Calculated properties

| Crystal | Symmetry | Method | Mass per unit volume [g/cc] | ⟨dNN⟩ [Å] | Unit-cell parameter a [Å] | c [Å] | ⟨d⟩ from the Te site to its 4 NNs [Å] |
|---|---|---|---|---|---|---|---|
| CuGaMg2Te4 | I-42m, #121 | r2SCAN | 4.717 | 2.662 | 6.225 | 12.58 | 2.707 |